(112) ScPtAl5 surface [No. 123] by r²SCAN -> work function 4.5 eV
(10-3) Ti3VMo surface [No. 11] by r²SCAN -> work function 4.5 eV
(11-20) Ce2NiRh3 surface [No. 166] by r²SCAN -> work function 3.5 eV
(100) FeAl6 surface [No. 63], no spin by r²SCAN -> work function 4.0 eV
(100) Y3BBr3 surface [No. 214] by r²SCAN -> work function 2.7 eV
(111) Hf2Si surface [No. 140] by PBEsol -> work function 3.9 eV
(110) HfNb2Mo surface [No. 71] by r²SCAN -> work function 3.9 eV
antiperovskite Mn3ZnN [Pm-3m], (111) surface by r²SCAN -> work function 4.6 eV
(010) DyCoCd surface [No. 63] by r²SCAN -> work function 4.1 eV
(001) TaMo4Si3 surface [No. 140] by r²SCAN -> work function 4.1 eV
(10-10) Hf6CO surface [No. 163] by r2SCAN+rVV10 -> work function 3.4 eV
(11-20) DyPt4In4 surface [No. 194] by r²SCAN -> work function 4.3 eV